{"formula": "(112̄0) Al₄PAsSb₂ surface", "sg": "P3m1, no. 156", "case": "10.3-Å-thick slab", "xc": "DFT (r2SCAN)", "ionization energy [eV]": 5.19}
{"formula": "(0 0 1) HgPb₂Br₄ surface", "sg": "C2/m, no. 12", "case": "7.2-Å-thick slab", "xc": "hybrid DFT (HSE06)", "ionization energy [eV]": 6.73}
{"formula": "(0 1 0) BiAs₃Se₆ surface", "sg": "P2₁/m, no. 11", "case": "3.8-Å-thick slab", "xc": "DFT-LDA", "ionization energy [eV]": 5.54}
{"formula": "(0 0 1) PbTe₂ surface", "sg": "Pnnm, no. 58", "case": "11.8-Å-thick slab", "xc": "HISS+SOC", "ionization energy [eV]": 4.64}
{"formula": "(112̄0) K₆O₂Se surface", "sg": "P3̄1m, no. 162", "case": "13.8-Å-thick slab", "xc": "hybrid DFT (HSE06)", "ionization energy [eV]": 2.74}
{"formula": "(0 0 1) pyrite-type GeN₂ surface", "case": "4.7-Å-thick slab", "xc": "rev-vdW-DF2", "ionization energy [eV]": 5.44}
{"formula": "(112̄0) SrRu₂O₆ surface", "sg": "P3̄1m, no. 162", "case": "5.2-Å-thick slab", "xc": "hybrid DFT (HSE06)", "ionization energy [eV]": 5.94}
{"formula": "(112̄0) CsMnBiCl₆ surface", "sg": "P312, no. 149", "case": "6.8-Å-thick slab", "xc": "HISS", "ionization energy [eV]": 8.21}
{"formula": "(112̄0) BaMoSbO₆ surface", "sg": "P312, no. 149", "case": "10.8-Å-thick slab", "xc": "DFT (PBEsol)", "ionization energy [eV]": 6.42}
{"formula": "(101̄0) NaLuO₂ surface", "sg": "R3̄m, no. 166", "case": "3.8-Å-thick slab", "xc": "hybrid DFT (HSE06)", "ionization energy [eV]": 4.09}
{"formula": "(0 0 1) ScSeS surface", "sg": "C2/m, no. 12", "case": "5.0-Å-thick slab", "xc": "DFT (r2SCAN)", "ionization energy [eV]": 5.50}
{"formula": "(1 0 0) Zn₂Ge₃O₈ surface", "sg": "C2/m, no. 12", "case": "14.4-Å-thick slab", "xc": "DFT (r2SCAN)", "ionization energy [eV]": 6.61}